{"formula": "reduced-density amorphous InGaZnO4 (ρ = 4.75 g cm⁻³)", "case": "O atom (bonded to 2 In and 2 Zn at 1.99 to 2.40 Å), melt-quench model no. 5, without defects", "xc": "HSE06 on r2SCAN geometries", "remark": "such values missed their lab check; a learned potential made the glass", "quadrupole coupling C_Q of ¹⁷O [MHz]": 2.98}